low-density a-InGaZnO4 (ρ = 5.24 g/cm³), Ga atom (bonded to 5 O; to 4 O without the defect; 2.96 Å from the defect) at interstitial H (charge -1; as a hydroxyl; nearest metals Zn at 2.7 Å, In at 2.7 Å, Ga at 3.0 Å, Ga at 3.1 Å and In at 3.2 Å) by LAK on r2SCAN geometries (remark: such values missed their lab check; a learned potential made the glass; metals trap two of the electrons, and in HSE06 such forms are almost never as stable as charge +1; includes a lasting rearrangement of the glass; the sign means little, as η is near 1) -> gallium-71 quadrupolar coupling C_Q 16.1 MHz